First-principles data

monoclinic Na6Si2O7 in No. 13, +2% (001) biaxial strain, out-of-plane dimension fixed by r2SCAN -> calculated direct gap Eg,dir 3.910 eV
triclinic C10H12O8 in No. 2, pressurized to 4 GPa by r2SCAN -> calculated direct gap Eg,dir 3.233 eV